Calculated properties

crystal; symmetry; system; functional; remark; result
clean Co(0001) surface; -; "C atom (bonded to 2 H, C and Al; C-C 1.53 Å, C-Al 2.03 Å) of intact adsorbed AlEt3, surface coverage 1.19 nm⁻²"; r2SCAN+rVV10; "partly dissociated, with a bond stretched by over 18%; at best metastable, as a reacted form is lower"; "shortest C-H bond distance 1.10 angstrom; max. C-H bond distance 1.11 angstrom; height h above the top non-H atom of the adsorbate-free slab 2.6 angstrom"
reaction Ru(CH2CHCHCH2)(PhEt)* → Ru(cyclo[C(CHCH3)CHCHCHCHCH])(CH2CHCHCH2)* + H* on Ru(0001) precovered with 7.5 O per nm²; -; 1.59 nm² cell, PhEt: ethylbenzene; harmonic transition-state theory on RPBE//rev-vdW-DF2; "an adsorbate's ring lies on the surface, and has nearly left its metal; an adsorbed state may be short-lived; may be too fast, as any rise to the separated fragments isn't counted; the reactant is unbound in this method, so this means little"; "log10 k_fwd (s⁻¹) at 200 °C 8.3; log10 k_fwd (s⁻¹) at 300 °C 9.1; log10 k_fwd (s⁻¹) at 400 °C 9.6"
2H-MoTe2:Br (P63/mmc, [Br] = 4.1×10²⁰ cm⁻³, 1.56% of Te sites); -; bulk van der Waals crystal, ordered neutral dopants, lattice fixed at undoped-host r2SCAN+rVV10 values, 3m site, without spin-orbit coupling; LAK on r2SCAN+rVV10 geometries; "the same calculation in HSE06 missed its lab check; another form is close in energy, and other methods may prefer it"; "m*_opt ∥ c (undoped host, rigid bands, same n) 0.569 m_e; rigid-band optical mass m*_opt perpendicular to c of the undoped crystal at matched electron density 0.587 m_e"
W(110)/a-HfO2/W(110) MIM structure with 6.2 added oxygen atoms per nm²; -; "O atom (bonded to 3 W at 2.06 to 2.35 Å and 1 Hf at 2.06 Å; 2.6 Å from the defect's centre; 1.4 Å outside the electrode's outer plane) at interstitial O (1.3 Å outside the electrode's outer plane) in a stack"; LAK ΔSCF on r2SCAN geometries; "atoms' shifts narrowly missed their lab check; one small model of the interface; the stack has a lower, rebuilt form; includes a wider rearrangement of the stack; the oxide's binding energies are probably too high"; Fermi-level-referenced O 1s binding energy (calibrated with one measured line) 531.19 eV
TaN; P-62m; V migration by the interstitial mechanism; DFT (r2SCAN); -; "Bader atomic charge of vanadium in the transition-state configuration 0.91 e; μ(V) at the transition state 0 Bohr magnetons; relaxation volume at the saddle point 16.6 Å^3; minimum V-N distance at the transition state 2.07 angstrom; minimum V-Ta distance at the transition state 2.19 angstrom"
the reactant complex of the gas-phase abstraction Ti(N(CH3)2)2Cl2 + H → Ti(CH3NCH2)(N(CH3)2)Cl2 + H2; -; doublet; ωB97X-D3(BJ); -; "d(C–H) for the bond broken by the reaction 1.10 angstrom; MBO of the C–H bond that breaks in the reaction 0.93; interatomic distance for the H-H bond made in the reaction 3.00 angstrom; H–H Mayer bond order (bond formed in the reaction) 0.00"
bare amorphous HfO2 surface; -; etch step CH3F(g) → CH3 (on 1 O) + F (on 1 Hf), with the surface's O-Hf formed, and Hf-O parted (CH3F breaking its C-F bond), cell area 1.19 nm²; r2SCAN+rVV10; "not checked against measurements; one patch of a glass that a learned potential made"; "reactant adsorption energy before reaction (negative means binding) -1.06 eV; E(product) − E(separated reactants) -1.96 eV"
monoclinic ZrO2; P21/c; Ge on Zr's site next to Nb on Zr's site, charge 0, spin 1/2, about C1 symmetry, nucleus: O with 1 Ge at 1.84 Å and 2 Zr at 2.07 to 2.17 Å, 1.84 Å from the atom with the most spin; PBEsol on HSE06 geometries; this charge is never the stable one; "Fermi contact hyperfine coupling a_iso of ¹⁷O -45.4 MHz; ¹⁷O anisotropic hfi parameter (A∥ − a)/2 -13.1 MHz; ¹⁷O nuclear quadrupole coupling e²Qq/h -3.66 MHz; spin-up minus spin-down electron count in the atom's Voronoi cell 0.081 electrons"
oxygen vacancy near the interface of a HfO2/SiO2 bilayer on (001)-oriented Si0.75Ge0.25 strained to the lattice parameter of Si; -; 0.3 Å into the Si0.75Ge0.25 from interface 1, the upper (001) face of Si0.75Ge0.25 against SiO2, total charge 0, reaction: Si-Si + H2S → Si-SH + H-Si; r2SCAN+rVV10; "one path at one site in one model; an end point may not be fully relaxed; more than one step, with one saddle converged; not checked against measurements"; saddle-point energy relative to the neutral site and H2S at infinite separation 0.36 eV
Al-site Ta at the [1-10] symmetric tilt Σ3 (111) grain boundary in CsCl-type IrAl; -; one solute per 0.62 nm² of boundary area; DFT (r2SCAN); "not checked against measurements; the fracture surfaces are metastable"; "Δ(2γ_int) per solute atom in the Rice-Wang model, solute in the as-cleaved position (negative = embrittling) 1.41 eV; change in ideal work of separation per area, solute remaining where cleavage leaves it 0.36 J m-2; segregation energy at the free surface without solute redistribution after cleavage, zero at a substitutional site in bulk IrAl (negative = segregates) -0.93 eV"
In-Ga-Zn oxide (amorphous, 1:2:1 metal atomic ratio); -; "In atom (bonded to 6 O; 3.98 Å from the defect) at an O vacancy with one H 2.3 Å away (charge -1; as H on metal; the missing O was bonded to 1 In, 2 Ga and 1 Zn; the metals nearest to the vacant site are Ga at 1.6 Å, In at 1.7 Å, Ga at 2.5 Å, Zn at 2.6 Å and In at 3.7 Å)"; HSE06 on r2SCAN geometries; "such values missed their lab check, which had only other elements; a learned potential made the glass; metals trap two of the electrons, and in HSE06 such forms are almost never as stable as charge +1; the sign means little, as η is near 1"; ¹¹⁵In NMR quadrupolar coupling parameter C_Q 297 MHz
SiC; #186; substitutional Ti on the Si site at a pure-edge threading dislocation (b = a), 4H polytype, b = 1/3⟨11-20⟩, line direction [0001], slip plane (1-100), lowest-energy core found, defect spacing 10.1 Å along the line; DFT (r2SCAN); -; "nearest-neighbour distance of Ti in the bulk, charge state 0 2.00 angstrom; Löwdin charge of Ti in the bulk, charge state 0 1.18 e; ΔV_rel (bulk, q = 0) 5.3 Å^3"
ordered Hf0.5Zr0.5O2; #7; Ti replacing Hf next to N replacing O, polar orthorhombic phase, Hf and Zr in alternate (001) planes, charge 0, spin 1/2, on the O site with 2 Hf and 1 Zr at a mean 2.11 Å, about C1 symmetry, nucleus: O with 1 Hf at 2.05 Å, 1 Ti at 2.07 Å and 1 Zr at 2.16 Å, 2.62 Å from the atom with the most spin; PBEsol on HSE06 geometries; this charge is never the stable one; "Fermi contact hyperfine coupling a_iso of ¹⁷O -7.49 MHz; ¹⁷O anisotropic hfi parameter (A∥ − a)/2 -9.21 MHz; spin-up minus spin-down electron count in the atom's Voronoi cell 0.058 electrons"
F⁻-induced Ge–Si bond scission in the SiGe model cluster GeH2(SiH3)-SiH3 in water; -; no further explicit waters, etchant at 1 mol/L, direct path with no adduct; ωB97M-V/SMD//B3LYP-D4; "this method missed its lab check; rough, as its top isn't a saddle; with so few waters the barrier may be far off; ωB97M-V's barriers for Ge and SiGe are far above those from measured etch rates"; "largest free energy barrier at 25 °C measured from the reactants or any preceding minimum 94.7 kJ mol⁻¹; log10(k_Eyring/s⁻¹) per bond at 25 °C with 1 mol/L etchant -3.8; log k_2 (Eyring, per bond, k_2 in M⁻¹ s⁻¹, 25 °C, infinite dilution) -3.8"
a-GaZnO (Ga:Zn = 1:1); -; "O atom (bonded to 1 Ga and 3 Zn; 3.60 Å from the defect) at an O vacancy holding two H (charge +2; as one H on metal and a hydroxyl; the missing O was bonded to 2 Ga and 1 Zn; nearest metals Zn at 1.7 Å, Ga at 1.8 Å, Ga at 3.0 Å, Ga at 3.1 Å and Ga at 3.6 Å)"; LAK on r2SCAN geometries; "such values missed their lab check; a learned potential made the glass; includes a lasting rearrangement of the glass"; nuclear quadrupole coupling constant C_Q of ¹⁷O -3.24 MHz
Mo; #229; Ti_Mo–S_Mo defect pair, 108-site supercell, 2.47 Å apart on lattice sites 2.73 Å apart, no shared host neighbours; RPBE on rescaled r2SCAN geometries; the same calculation in r2SCAN missed its lab check on indium's pairs in Cu and Ag; E_bind (> 0 attractive, < 0 repulsive) -0.047 eV
SiMe3Cl adsorbed on Pt(111), with a quarter layer of O in fcc hollows (2×2); -; coverage 0.94 per nm², intact; vdW-DF2; "not checked against measurements; at best metastable, as a reacted form is lower in r2SCAN+rVV10"; adsorbate binding energy E_b (more negative = stronger binding) -0.53 eV
glassy Ga2O3; -; "Ga atom (bonded to 5 O; 3.98 Å from the defect) at interstitial H (charge -1; as H on metal; nearest metals Ga at 1.6 Å, Ga at 1.8 Å, Ga at 3.3 Å, Ga at 3.3 Å and Ga at 3.4 Å)"; DFT (r2SCAN); "not checked against measurements; a learned potential made the glass; usually not the lowest form at this charge; without the cell's charged background, about 0.2 eV higher per unit of positive charge; with the core hole its sign may differ"; "initial-state ΔBE(Ga 1s) vs. the Ga mean in the defect-free film 0.09 eV; Ga 1s BE shift (initial state only, same atom, defective minus pristine) 0.00 eV"
InGaZnO4 (R3m) with Ge on 25% of the Zn sites (3.1×10²¹ cm⁻³); -; crystal with Ga and Zn in separate layers, periodic array of neutral dopants, at the undoped r2SCAN lattice, site symmetry m, no spin-orbit coupling; LAK on r2SCAN geometries; "not checked against measurements; the host is distorted throughout the cell; the valence band edge is ill-defined"; "calculated centre of gravity of the impurity band in the band gap above the top of the valence band 1.57 eV; calculated E_min − E_VBM for the impurity band in the gap 0.88 eV; calculated E_max(in-gap impurity band) − E_v 1.77 eV; occupied fraction of the impurity-derived gap states 100 %; Ge contribution to the impurity band in the band gap 32 %; weight on the first coordination shell of Ge of the impurity band (IB) within the bandgap 50 %"
a-InGaZnO4 (6.9 OH/nm²); -; loss peak (mostly the O-H stretch of OH bonded to Ga) in the infrared difference spectrum (after less before, reacting groups only, field normal to the surface, 20 cm-1 line width) of the step O-HfCl3* + H2O → O-HfCl2(OH)* + HCl (earlier: HfCl4 binds at O-H and loses Cl as HCl), simulation cell of 1.2 nm²; r2SCAN+rVV10; "such values missed their lab check in r2SCAN+rVV10; one small patch, and a learned potential made the glass; other bonds also changed, which the equation doesn't show; the product may have lower forms"; harmonic wavenumber 3798 cm-1
Cu; Fm-3m; dissolved La; RPBE on r2SCAN geometries; the same calculation in r2SCAN missed its lab check on differences between solutes; equilibrium vacancy-mechanism diffusion activation energy Q, measured from its lowest-energy site 0.93 eV
(100) facet of LiF; -; ligand transfer F* + SiF2Cl2 → Cl* + SiF3Cl, which hands Cl to a top Li atom (originally bonded to 5 F), cell area 1.18 nm²; r2SCAN+rVV10; not checked against measurements; "reactant adsorption energy before reaction (negative means binding) -0.45 eV; energy change of reaction, separated reactants to products after desorption -0.27 eV; energy change from the separated reactants to the products as adsorbed, desorption not included -0.60 eV; energy of the desorbed gaseous product relative to its adsorbed state 0.33 eV"
hexagonal La2O3; P-3m1; Al on La's site next to N on O's site, charge +2, spin 1/2, on the O site with 4 La at a mean 2.39 Å, about C1 symmetry, nucleus: N with 1 O at 1.37 Å, 1 Al at 1.94 Å and 2 La at 2.65 to 2.88 Å, part of the defect and with the most spin; hybrid DFT (HSE06); -; local p-channel spin population (PAW-sphere projection) 0.438 electrons
In-Ga-Zn oxide (amorphous, 5:1:3 metal atomic ratio); -; "O atom (bonded to 3 In; 2.44 Å from the defect) at an O vacancy holding one H (charge -1; as H on metal; the missing O was bonded to 4 In; nearest metals In at 1.8 Å, In at 1.9 Å, In at 2.1 Å, In at 2.8 Å and Ga at 3.7 Å)"; LAK on r2SCAN geometries; "such values missed their lab check; a learned potential made the glass; it may ionize in a larger cell; metals trap two of the electrons, and in HSE06 such forms are almost never as stable as charge +1"; nuclear quadrupole coupling constant C_Q of ¹⁷O 4.68 MHz
gaseous Ge(vinyl)4; -; name: tetravinylgermane; binary-encounter-Bethe (BEB) theory on G0W0 levels//ωB97X-D3(BJ); not checked against measurements; electron kinetic energy at the ionisation cross-section peak (E_peak) 68 eV
the reaction (CH3)2NNH2* → CH3N(CH2)NH2* + H* on Rh(111) precovered with 9.9 F per nm²; -; 1.01 nm² cell; RPBE//rev-vdW-DF2; any barrier to entering the layer is left out; transition-state level on the energy profile, with the gas-phase reactant as zero -1.25 eV
(La_Zr, V_O) defect pair at the 180° domain wall parallel to (010) in the polar orthorhombic Pca2₁ phase of ZrO2; -; no sign change of the tetragonal X_2⁻ mode, polar layers in register, net charge +1, defect at fractional positions (0, 0, 0) and (0.25, -0.25, -0.25) of the nonpolar parent, O site with CN = 3, wall area 54 Å² per defect, wall migration by the shift-inside path (O stays in its cation tetrahedron); r2SCAN+rVV10; not checked against measurements; intrinsic domain-wall motion barrier (no defect) for the same wall area 0.096 eV
α-Al2O3; R-3c; Y on Al's site next to Y on Al's site, charge -1, spin 1/2, about C1 symmetry, nucleus: Y with 7 O at 2.08 to 3.05 Å, part of the defect and with the most spin; hybrid DFT (HSE06); "hardly checked against measurements for such a metal; the orbital term is left out, and may be large; the isotropic part lacks core polarization"; "A_iso(⁸⁹Y) -82.6 MHz; ⁸⁹Y dipolar hyperfine coupling constant T (A∥ = A_iso + 2T) -7.41 MHz"
Mo_Co substitutional defect at the Σ5 (310)[001] symmetric tilt GB in CoSi2 (fluorite); -; one solute per 0.89 nm² of boundary area; DFT (PBEsol); "not checked against measurements; a lower, rearranged form isn't counted; the fracture surfaces are metastable"; ΔW_sep per solute atom (Rice-Wang), solute at the most stable site of either fracture surface, negative for embrittlement -0.55 eV
amorphous Cu50Zr50 with one Zr atom replaced by Sb; -; sample mean, one value per site; DFT (r2SCAN); "this method missed its lab check; a learned potential made the glass; only 1 site gave a value; sites were chosen for an easy hop of the host's atom"; activation energy of the vacancy hop relative to that of Zr itself (difference in barriers minus vacancy binding) 0.03 eV
an extra N atom in amorphous TaC; -; mean over cells; DFT (r2SCAN); "not checked against measurements; the glass itself settled at a site, which makes this unsure; a cell of the glass isn't fully settled; the settled glass's own saddles weren't calculated, which makes the barrier unsure; a most stable site has a host atom moved to another place, and a lower one may have been missed; the chain of hops may not join up in DFT; a site's energy may be too low, if the glass itself settled; an unconverged hop may be higher; a learned potential made the glass"; ΔE_ZPE for the activation energy of diffusion 0.00 eV
(2×1)-reconstructed Si(100) carrying one Cl on every dimer atom; -; "etch step (*Si)SiCl3 + *Si-Cl → *Si-*Si + SiCl4(g), where the two that stay were already bonded before the step (SiCl4 leaving, with a neighbour's Cl; once the site has reacted with 2 Cl2; Ge in place of one of the site's Si neighbours), cell area 1.18 nm²"; RPBE//r2SCAN+rVV10; "r2SCAN+rVV10 missed its lab check on desorption; a ligand bridges two atoms, which the equation doesn't show; includes the strain of a crowded layer; other bonds change too"; reaction energy including product desorption -2.97 eV